Calculated properties

DFT-LDA run on Sn2CGe (P6_3mc), -1% equibiaxial strain in (0001) finished: DOS within ~0.2 eV of EF = 0.165 states/eV per atom, energy relative to the unstrained structure = 2.270 meV/atom, mean biaxial stress (tension positive) = -1.573 GPa
MACE-MPA-0 (machine-learned potential) run on ordered Sn0.5Si0.5Se2 (P-3m1) (remark: without LO-TO splitting) finished: top zone-centre optical mode = 453 cm⁻¹